Calculated properties

ωB97M-V/C-PCM//B3LYP-D4 run on OH⁻ cleavage of Si-O in Si(C6H5)(OH)2-OSiH3(aq), a cluster model of a low-κ film or a silane monolayer, explicit solvation by 3 further H2O, 1 mol dm⁻³ etchant, by an associative mechanism (remark: this method missed its lab check) finished: Gibbs free energy barrier at 25 °C (largest rise from the reactants or any preceding minimum) = 45.3 kJ mol⁻¹, per-bond log10 TST rate (rate in s⁻¹) for 1 M etchant at T = 25 °C = 4.9
ωB97M-V/SMD//B3LYP-D4 run on the aqueous oxidation of the Ge-Si bond of GeH2(SiH3)-SiH3 (a cluster model of SiGe) by H2O2, 4 further explicit waters, etchant at 1 mol/L, an alternative to the lowest path found, one-step oxidation (remark: this method missed its lab check; ωB97M-V's barriers for Ge and SiGe are far above those from measured etch rates) finished: Gibbs free energy barrier at 25 °C (largest rise from the reactants or any preceding minimum) = 137.9 kJ mol⁻¹
PBE0-D3(BJ)/SMD//B3LYP-D4 run on aqueous cleavage of the Si-Si bond of SiH(OH)-SiH2 in the ring SiH(OH)(SiH2)5 (a cluster model of amorphous silicon) by water, direct reaction in pure water with 3 more waters included explicitly, no intermediate adduct (remark: this method missed its lab check) finished: Gibbs free energy barrier at 25 °C (largest rise from the reactants or any preceding minimum) = 90.3 kJ mol⁻¹, log10 of the reaction rate per bond in 1/s from the Eyring equation for pure water at 25 °C = -3.0
r2SCAN-D4/SMD//B3LYP-D4 run on the aqueous cleavage of the Si-O bond of Si(OH)3-OC(O)CH3 (a cluster model of deposited SiO2) by HF with H3O⁺, 3 further explicit waters, etchant at 1 mol/L, its parts already together, associative path (remark: this method missed its lab check) finished: Gibbs free energy barrier at 25 °C (largest rise from the reactants or any preceding minimum) = 44.0 kJ mol⁻¹, log10 k (Eyring, per bond, k in s⁻¹, 25 °C, 1 M preassociated etchant) = 5.1
r2SCAN-D4/SMD//B3LYP-D4 run on aqueous cleavage of the Si-Si bond of SiH(OSiH3)(SiH3)-SiH3 (a cluster model of silicon's native oxide) by HF with H3O⁺, 3 additional explicit water molecules, 1 M preassociated etchant, direct pathway without adduct formation (remark: this method missed its lab check) finished: Gibbs free energy barrier at 25 °C (largest rise from the reactants or any preceding minimum) = 127.7 kJ mol⁻¹, log10 k (Eyring, per bond, k in s⁻¹, 25 °C, 1 M preassociated etchant) = -9.6
PBE0-D3(BJ)/SMD//B3LYP-D4 run on aqueous etching of the Ge-O bond in a Ge(GeH3)(OH)2-OGeH3 cluster modelling native germanium oxide by anionic OH⁻, explicit solvation by 3 further H2O, 1 mol dm⁻³ etchant, by an associative mechanism (remark: this method missed its lab check) finished: Gibbs free energy barrier at 25 °C (largest rise from the reactants or any preceding minimum) = 36.6 kJ mol⁻¹, per-bond log10 TST rate (rate in s⁻¹) for 1 M etchant at T = 25 °C = 6.4
r2SCAN-D4/SMD//B3LYP-D4 run on aqueous cleavage of the Si-O bond of Si(OH)3-OC(O)CH3 (a cluster model of deposited SiO2) by water (helped by H3PO4), explicit solvation by 3 further H2O, 1 mol dm⁻³ etchant, by an associative mechanism (remark: this method missed its lab check) finished: Gibbs free energy barrier at 25 °C (largest rise from the reactants or any preceding minimum) = 35.7 kJ mol⁻¹, per-bond log10 TST rate (rate in s⁻¹) for 1 M etchant at T = 25 °C = 6.5
ωB97M-V/C-PCM//B3LYP-D4 run on aqueous cleavage of the Si-O bond in Si(OH)3-OH by H2O with help from H3PO4, +3 explicit H2O, 1 M etchant, associative route, 2nd alternative to the lowest route found (remark: this method missed its lab check) finished: Gibbs free energy barrier at 25 °C (largest rise from the reactants or any preceding minimum) = 94.2 kJ mol⁻¹
PBE0-D3(BJ)/SMD//B3LYP-D4 run on aqueous-phase Ti–O bond breaking by the OH⁻ anion in titanium silicate modeled by the Ti(OH)3-OSi(OH)3 cluster, extra explicit H2O: 3, etchant: 1 mol/L, reaction type: hydrolysis (remark: this method missed its lab check; the vibrations don't confirm a saddle; the metal has fewer neighbors than in many solids, so may react far more easily than its film; the metal may hold too few waters; ωB97M-V's barriers on metals are below measured ones; forms with a further bridge, which can be much lower, were left out) finished: Gibbs free energy barrier at 25 °C (largest rise from the reactants or any preceding minimum) = 39.5 kJ mol⁻¹, per-bond log10 TST rate (rate in s⁻¹) for 1 M etchant at T = 25 °C = 5.9
ωB97M-V/C-PCM//B3LYP-D4 run on aqueous oxidation of the Si-Si bond of SiF-Si across the dimer of a nine-atom cage cut from Si(100) and capped with H (a cluster model of silicon) by HO2⁻, multistep oxidation in 1 M etchant with 3 extra explicit solvent waters (remark: this method missed its lab check; rough, as its top isn't a saddle) finished: Gibbs free energy barrier at 25 °C (largest rise from the reactants or any preceding minimum) = 32.9 kJ mol⁻¹, per-bond log10 TST rate (rate in s⁻¹) for 1 M etchant at T = 25 °C = 7.0
PBE0-D3(BJ)/SMD//B3LYP-D4 run on Ge–Ge oxidation in Ge(OH)F2–GeH3 (Ge cluster model) by HO2⁻(aq), multistep oxidation in 1 M etchant with 3 extra explicit solvent waters (remark: this method missed its lab check; B3LYP-D4 and ωB97M-V disagree, so the saddle may be misplaced; ωB97M-V's barriers for Ge and SiGe are far above those from measured etch rates) finished: Gibbs free energy barrier at 25 °C (largest rise from the reactants or any preceding minimum, including off-path minima) = 78.6 kJ mol⁻¹, per-bond log10 TST rate (rate in s⁻¹) for 1 M etchant at T = 25 °C = -1.0
r2SCAN-D4/SMD//B3LYP-D4 run on cleavage of the Sn–O bond by H3PO4 in water for the Sn(OH)3-OSn(OH)3 cluster model of SnO2, no extra explicit H2O, [etchant] = 1 M, pathway where the new group coordinates to the metal first (remark: this method missed its lab check; the metal has fewer neighbors than in many solids, so may react far more easily than its film; the metal may hold too few waters; ωB97M-V's barriers on metals are below measured ones; forms with a further bridge, which can be much lower, were left out) finished: Gibbs free energy barrier at 25 °C (largest rise from the reactants or any preceding minimum) = 43.9 kJ mol⁻¹, per-bond log10 TST rate (rate in s⁻¹) for 1 M etchant at T = 25 °C = 5.1
PBE0-D3(BJ)/SMD//B3LYP-D4 run on the aqueous cleavage of the Hf-N bond of HfF3-NHHf(OH)3 (a cluster model of the oxidised surface of a nitride of Hf) by H3PO4, 3 further explicit waters, etchant at 1 mol/L, a path on which the metal first binds the new group (remark: this method missed its lab check; the metal has fewer neighbors than in many solids, so may react far more easily than its film; the metal may hold too few waters; ωB97M-V's barriers on metals are below measured ones; forms with a further bridge, which can be much lower, were left out) finished: Gibbs free energy barrier at 25 °C (largest rise from the reactants or any preceding minimum) = 63.9 kJ mol⁻¹, per-bond log10 TST rate (rate in s⁻¹) for 1 M etchant at T = 25 °C = 1.6
LC-ωPBE-D3(BJ)/SMD//B3LYP-D4 run on the aqueous cleavage of the Ge-Si bond of Ge(OH)F2-SiH3 (a cluster model of SiGe) by HF2⁻, 3 further explicit waters, etchant at 1 mol/L, an alternative to the lowest path found, associative path (remark: this method missed its lab check; rough, as a constrained structure stands in for a saddle; ωB97M-V's barriers for Ge and SiGe are far above those from measured etch rates) finished: Gibbs free energy barrier at 25 °C (largest rise from the reactants or any preceding minimum) = 175.0 kJ mol⁻¹
ωB97M-V/SMD//B3LYP-D4 run on acid attack by aqueous H3O⁺ on the silicon nitride model cluster Si(NH2)2(OH)-NHSiH3 with hydrolysis of its Si–N bond, 2 added explicit waters, c(etchant) = 1 mol/L, associative path instead of the lowest path located (remark: this method missed its lab check; the vibrations don't confirm a saddle; ωB97M-V's Si-N barriers are far below those from measured etch rates) finished: Gibbs free energy barrier at 25 °C (largest rise from the reactants or any preceding minimum) = 74.6 kJ mol⁻¹
ωB97M-V/C-PCM//B3LYP-D4 run on cleavage of the In–O bond of In(OH)2(H2O)–OSi(OH)3, a molecular model of indium silicate, by HF together with H3O⁺ in water, extra explicit H2O: 3, etchant: 1 mol/L, preassociated, pathway: metal binds incoming ligand first (remark: this method missed its lab check; the metal has fewer neighbors than in many solids, so may react far more easily than its film; the metal may hold too few waters; ωB97M-V's barriers on metals are below measured ones; forms with a further bridge, which can be much lower, were left out) finished: Gibbs free energy barrier at 25 °C (largest rise from the reactants or any preceding minimum) = 35.9 kJ mol⁻¹, log10 k (Eyring, per bond, k in s⁻¹, 25 °C, 1 M preassociated etchant) = 6.5
r2SCAN-D4/SMD//B3LYP-D4 run on water-induced W–O bond scission in aqueous WO2(OH)-OWO2OH (a molecular model of WO3), 3 extra explicit H2O, pure water, hydrolysis reaction (remark: this method missed its lab check; the metal has fewer neighbors than in many solids, so may react far more easily than its film; the metal may hold too few waters; ωB97M-V's barriers on metals are below measured ones; forms with a further bridge, which can be much lower, were left out) finished: Gibbs free energy barrier at 25 °C (largest rise from the reactants or any preceding minimum) = 32.4 kJ mol⁻¹, log10 of the reaction rate per bond in 1/s from the Eyring equation for pure water at 25 °C = 7.1
PBE0-D3(BJ)/SMD//B3LYP-D4 run on the aqueous oxidation of the Ge-Ge bond of Ge(OH)F2-GeH3 (a cluster model of germanium) by peracetic acid, 3 further explicit waters, etchant at 1 mol/L, an alternative to the lowest path found, multistep oxidation (remark: this method missed its lab check; ωB97M-V's barriers for Ge and SiGe are far above those from measured etch rates) finished: Gibbs free energy barrier at 25 °C (largest rise from the reactants or any preceding minimum) = 85.5 kJ mol⁻¹
r2SCAN-D4/SMD//B3LYP-D4 run on the aqueous cleavage of the Ga-P bond of Ga(OH)2(H2O)-PH2 (a cluster model of GaP) by H3PO4, 2 further explicit waters, etchant at 1 mol/L, a path on which the metal first binds the new group (remark: this method missed its lab check; the metal has fewer neighbors than in many solids, so may react far more easily than its film; the metal may hold too few waters; ωB97M-V's barriers on metals are below measured ones) finished: Gibbs free energy barrier at 25 °C (largest rise from the reactants or any preceding minimum) = 49.6 kJ mol⁻¹, per-bond log10 TST rate (rate in s⁻¹) for 1 M etchant at T = 25 °C = 4.1
DLPNO-CCSD(T)/CBS//B3LYP-D4 plus ωB97M-V/SMD solvation run on splitting of Si(OH)3–CH3 (a cluster mimicking low-k organosilica) at the Si–C bond by HF under aqueous conditions, explicit solvation by 4 further H2O, 1 mol dm⁻³ etchant, by an associative mechanism (remark: this method missed its lab check) finished: Gibbs free energy barrier at 25 °C (largest rise from the reactants or any preceding minimum) = 176.9 kJ mol⁻¹, per-bond log10 TST rate (rate in s⁻¹) for 1 M etchant at T = 25 °C = -18.2
ωB97M-V/SMD//B3LYP-D4 run on Ge–O bond cleavage by aqueous F⁻ in Ge(OH)3-OSiH3 (a cluster model of SiGe oxide), explicit solvation by 4 further H2O, 1 mol dm⁻³ etchant, by an associative mechanism (remark: this method missed its lab check) finished: Gibbs free energy barrier at 25 °C (largest rise from the reactants or any preceding minimum) = 58.4 kJ mol⁻¹, per-bond log10 TST rate (rate in s⁻¹) for 1 M etchant at T = 25 °C = 2.6, log k2 (Eyring, per bond, k2 in M⁻¹ s⁻¹, 25 °C, infinite dilution) = 3.3
ωB97M-V/C-PCM//B3LYP-D4 run on water-induced Ta–O bond scission in aqueous TaO(OH)2-OTaO(OH)2 (a molecular model of Ta2O5), 1 M etchant, no further explicit water, hydrolysis (remark: this method missed its lab check; the metal has fewer neighbors than in many solids, so may react far more easily than its film; the metal may hold too few waters; ωB97M-V's barriers on metals are below measured ones; forms with a further bridge, which can be much lower, were left out) finished: Gibbs free energy barrier at 25 °C (largest rise from the reactants or any preceding minimum) = 54.8 kJ mol⁻¹, log10 of the reaction rate per bond in 1/s from the Eyring equation for pure water at 25 °C = 3.2
ωB97M-V/C-PCM//B3LYP-D4 run on cleavage of the Hf–O bond by H3PO4 in water for the HfF3-OHf(OH)3 cluster model of HfO2, explicit solvation by 3 extra H2O, etchant conc. 1 M, alternate mechanism to the lowest found, via initial addition of the new ligand to the metal (remark: this method missed its lab check; the metal has fewer neighbors than in many solids, so may react far more easily than its film; the metal may hold too few waters; ωB97M-V's barriers on metals are below measured ones; forms with a further bridge, which can be much lower, were left out) finished: Gibbs free energy barrier at 25 °C (largest rise from the reactants or any preceding minimum) = 66.7 kJ mol⁻¹
PBE0-D3(BJ)/SMD//B3LYP-D4 run on the aqueous cleavage of the Si-O bond of Si(OH)3-OH by H3PO4 with H3O⁺, 3 further explicit waters, etchant at 1 mol/L, its parts already together, an alternative to the lowest path found, associative path (remark: this method missed its lab check) finished: Gibbs free energy barrier at 25 °C (largest rise from the reactants or any preceding minimum) = 64.9 kJ mol⁻¹